rhombohedral Hf2TaMn3 [R-3m, No. 166] / r2SCAN / magnetization M: 0.7 μ_B/atom
Fe7Re6 [R-3m] / LDA / magnetization M: 0.3 μ_B/atom
C14H20MnN2O10 [P-1] / r2SCAN+D3(BJ) / magnetization M: 0.1 μ_B/atom
rhombohedral Zr2Mo2CrC5 [R3m, No. 160], under uniaxial strain of +1% in the [0001] direction / PBEsol / magnetization M: 0.2 μ_B/atom
VHf3S4Te4 [P3m1] / PBEsol+SOC / magnetization M: 0.1 μ_B/atom
CrRh2Pb [I4/mmm] / LDA / magnetization M: 0.0 μ_B/atom
vanadium dioxide(R), strained +4.5% in shear between [001] and [100] / PBEsol / magnetization M: 0.3 μ_B/atom
orthorhombic Sc3HfCo4 [Pmmm, No. 47], AFM, alternating (100) planes / r2SCAN / magnetization M: 0.0 μ_B/atom
gamma′-AlCo3 / r2SCAN / magnetization M: 1.1 μ_B/atom
L21 TaCo2Al, (110) in-plane biaxial strain of +2%, no out-of-plane cell relaxation / OFR2 / magnetization M: 0.5 μ_B/atom; vs measured: unstrained TaCo2Al (L2_1, Fm-3m): saturation moment per atom 0.375 μB
cubic CrFe3 [Pm-3m, No. 221] / PBEsol (remark: doubtful) / magnetization M: 0.5 μ_B/atom
Ti2Co3Ni2Al3 [P4mm] / PBEsol / magnetization M: 0.0 μ_B/atom